First-principles data

EuSnCl4 [P4/mmm] was studied in GGA-PBEsol, where its ΔE(f → empty bands) in the Hubbard-I limit equals 3.1 eV.